First-principles data

Task: estimate the r2SCAN+rVV10 result for Cd2Br3F (space group C2/m) (at 300 K).
Answer: lattice thermal conductivity (a) 0.70 W/(m K), lattice thermal conductivity (b) 2.6 W/(m K) and lattice thermal conductivity (c) 1.4 W/(m K)

Task: estimate the r2SCAN meta-GGA result for SrAl$_4$Sb$_2$O$_{12}$ (space group I4/m, #87) (for T = 300 K).
Answer: lattice thermal conductivity (a) 4.8 W/(m K), lattice thermal conductivity (b) 4.8 W/(m K) and lattice thermal conductivity (c) 6.2 W/(m K)

Q: What does r2SCAN meta-GGA give for GdTaO4 (space group P2/c) (at 300 K)?
A: The lattice thermal conductivity (a) is 7.8 W/(m K), the lattice thermal conductivity (b) is 5.2 W/(m K) and the lattice thermal conductivity (c) is 8.0 W/(m K).

Q: What does r2SCAN+U give for CaFeGaO$_4$ (space group Cmcm, #63) (for T = 300 K)?
A: The lattice thermal conductivity (a) is 14 W/(m K), the lattice thermal conductivity (b) is 10 W/(m K) and the lattice thermal conductivity (c) is 28 W/(m K).

Q: What does r2SCAN meta-GGA give for SmSF (space group P4/nmm) (at 300 K)?
A: The lattice thermal conductivity (a) is 5.8 W/(m K), the lattice thermal conductivity (b) is 5.8 W/(m K) and the lattice thermal conductivity (c) is 4.8 W/(m K).

Q: What does r2SCAN+U+rVV10 give for CsCrCl3 (space group C2/c) (at 300 K)?
A: The lattice thermal conductivity is 0.80 W/(m K), the isotopically pure lattice thermal conductivity is 0.81 W/(m K), the lattice thermal conductivity in 100 nm grains is 0.71 W/(m K), the lattice thermal diffusivity is 0.56 mm²/s, the isochoric heat capacity is 1.44 MJ/(m³ K) and the heat capacity weighted anharmonic linewidth percent of frequency is 5.6.

Task: estimate the r2SCAN meta-GGA result for Ca2Hf7O16 (space group R-3) (at 600 K).
Answer: lattice thermal conductivity (a) 2.7 W/(m K), lattice thermal conductivity (b) 2.7 W/(m K) and lattice thermal conductivity (c) 2.5 W/(m K)

Q: What does r2SCAN meta-GGA give for ZrP$_2$S$_6$ (space group P4$_2$/m, #84) (for T = 600 K)?
A: The lattice thermal conductivity is 1.0 W/(m K), the isotopically pure lattice thermal conductivity is 1.0 W/(m K), the lattice thermal conductivity in 100 nm grains is 0.82 W/(m K), the lattice thermal diffusivity is 0.63 mm²/s, the isochoric heat capacity is 1.61 MJ/(m³ K) and the heat capacity weighted anharmonic linewidth percent of frequency is 5.3.

Q: What does r2SCAN+rVV10 give for Ba$_2$HfTe$_2$S$_2$ (space group I4/mmm, #139) (for T = 600 K)?
A: The lattice thermal conductivity (a) is 1.8 W/(m K), the lattice thermal conductivity (b) is 1.8 W/(m K) and the lattice thermal conductivity (c) is 0.81 W/(m K).

Q: What does r2SCAN+rVV10 give for Ba$_2$CaGa$_2$P$_4$ (space group C2/m, #12) (for T = 300 K)?
A: The lattice thermal conductivity (a) is 2.2 W/(m K), the lattice thermal conductivity (b) is 4.4 W/(m K) and the lattice thermal conductivity (c) is 2.2 W/(m K).

Task: estimate the r2SCAN meta-GGA result for BaAl$_2$TeO$_6$ (space group C2/c, #15) (for T = 600 K).
Answer: lattice thermal conductivity (a) 2.1 W/(m K), lattice thermal conductivity (b) 1.7 W/(m K) and lattice thermal conductivity (c) 2.4 W/(m K)

Q: What does r2SCAN meta-GGA give for Ca$_2$Hf$_3$S$_8$ (space group C2/m, #12) (for T = 600 K)?
A: The lattice thermal conductivity is 1.8 W/(m K), the isotopically pure lattice thermal conductivity is 1.8 W/(m K), the lattice thermal conductivity in 100 nm grains is 1.3 W/(m K), the lattice thermal diffusivity is 1.1 mm²/s, the isochoric heat capacity is 1.68 MJ/(m³ K) and the heat capacity weighted anharmonic linewidth percent of frequency is 4.9.

Q: What does r2SCAN+rVV10 give for IrSbS$_4$ (space group C2/m, #12) (for T = 300 K)?
A: The lattice thermal conductivity is 30 W/(m K), the isotopically pure lattice thermal conductivity is 30 W/(m K), the lattice thermal conductivity in 100 nm grains is 14 W/(m K), the lattice thermal diffusivity is 17 mm²/s, the isochoric heat capacity is 1.76 MJ/(m³ K) and the heat capacity weighted anharmonic linewidth percent of frequency is 0.54.

Q: What does r2SCAN meta-GGA give for ZnTiN2 (space group I-42d) (at 600 K)?
A: The lattice thermal conductivity is 13 W/(m K), the isotopically pure lattice thermal conductivity is 13 W/(m K), the lattice thermal conductivity in 100 nm grains is 7.1 W/(m K), the lattice thermal diffusivity is 4.0 mm²/s, the isochoric heat capacity is 3.17 MJ/(m³ K) and the heat capacity weighted anharmonic linewidth percent of frequency is 2.5.

Task: estimate the r2SCAN meta-GGA result for Na6PbO5 (space group I4mm) (at 300 K).
Answer: lattice thermal conductivity (a) 2.8 W/(m K), lattice thermal conductivity (b) 2.8 W/(m K) and lattice thermal conductivity (c) 2.7 W/(m K)

Q: What does r2SCAN meta-GGA give for Mg$_4$V$_2$O$_9$ (space group P$\bar{3}$c1, #165) (for T = 600 K)?
A: The lattice thermal conductivity is 2.8 W/(m K), the isotopically pure lattice thermal conductivity is 2.8 W/(m K), the lattice thermal conductivity in 100 nm grains is 2.6 W/(m K), the lattice thermal diffusivity is 0.73 mm²/s, the isochoric heat capacity is 3.82 MJ/(m³ K) and the heat capacity weighted anharmonic linewidth percent of frequency is 6.7.

Q: What does r2SCAN meta-GGA give for Ba$_4$Ir$_3$TaO$_{12}$ (space group R$\bar{3}$m, #166) (for T = 600 K)?
A: The lattice thermal conductivity is 2.5 W/(m K), the isotopically pure lattice thermal conductivity is 2.5 W/(m K), the lattice thermal conductivity in 100 nm grains is 2.2 W/(m K), the lattice thermal diffusivity is 0.87 mm²/s, the isochoric heat capacity is 2.81 MJ/(m³ K) and the heat capacity weighted anharmonic linewidth percent of frequency is 3.5.

Q: What does r2SCAN meta-GGA give for CdGeAsP (space group Cc, #9) (for T = 300 K)?
A: The lattice thermal conductivity (a) is 8.6 W/(m K), the lattice thermal conductivity (b) is 8.0 W/(m K) and the lattice thermal conductivity (c) is 8.4 W/(m K).

Task: estimate the r2SCAN+rVV10 result for Mg$_2$CdZn$_2$Se$_5$ (space group Imm2, #44) (for T = 300 K).
Answer: lattice thermal conductivity (a) 8.0 W/(m K), lattice thermal conductivity (b) 5.0 W/(m K) and lattice thermal conductivity (c) 6.6 W/(m K)

Q: What does r2SCAN meta-GGA give for LaInTeO$_6$ (space group P$\bar{3}$1c, #163) (for T = 300 K)?
A: The lattice thermal conductivity (a) is 6.2 W/(m K), the lattice thermal conductivity (b) is 6.2 W/(m K) and the lattice thermal conductivity (c) is 4.9 W/(m K).

Task: estimate the r2SCAN meta-GGA result for CuSnSbS4 (space group Imma) (at 300 K) (remark: metallic, and in good metals electrons carry most of the heat; the lattice part leaves out scattering by electrons, so may be too high).
Answer: lattice thermal conductivity (a) 2.2 W/(m K), lattice thermal conductivity (b) 2.0 W/(m K) and lattice thermal conductivity (c) 1.9 W/(m K)

Task: estimate the r2SCAN+rVV10 result for Ba$_2$Ag$_2$SbP (space group P$\bar{6}$m2, #187) (for T = 600 K) (remark: These force constants put the top of the spectrum at 240 cm⁻¹, where frozen waves give 228, so the fit is doubtful).
Answer: lattice thermal conductivity 0.89 W/(m K), isotopically pure lattice thermal conductivity 0.89 W/(m K), lattice thermal conductivity in 100 nm grains 0.77 W/(m K), lattice thermal diffusivity 0.62 mm²/s, isochoric heat capacity 1.44 MJ/(m³ K) and heat capacity weighted anharmonic linewidth percent of frequency 5.2

Task: estimate the r2SCAN meta-GGA result for Ba3ZnTiWO9 (space group P63mc) (at 600 K).
Answer: lattice thermal conductivity 1.5 W/(m K), isotopically pure lattice thermal conductivity 1.5 W/(m K), lattice thermal conductivity in 100 nm grains 1.4 W/(m K), lattice thermal diffusivity 0.54 mm²/s, isochoric heat capacity 2.81 MJ/(m³ K) and heat capacity weighted anharmonic linewidth percent of frequency 6.7

Q: What does r2SCAN meta-GGA give for CaFe2O4-type BaDy$_2$O$_4$ (for T = 600 K)?
A: The lattice thermal conductivity is 3.0 W/(m K), the isotopically pure lattice thermal conductivity is 3.0 W/(m K), the lattice thermal conductivity in 100 nm grains is 2.4 W/(m K), the lattice thermal diffusivity is 1.2 mm²/s, the isochoric heat capacity is 2.55 MJ/(m³ K) and the heat capacity weighted anharmonic linewidth percent of frequency is 5.2.